Computed values

tetragonal lead titanate, (100) slab, top layer TiO2, then PbO, from the bulk band edges | HSE06 | E_vac − E_CBM: 2.74 eV
BiSiTe3 (space group R-3, no. 148), (0001) slab, top layer 3 Te, then Si, from the bulk band edges | r2SCAN+rVV10 | E_vac − E_CBM: 4.01 eV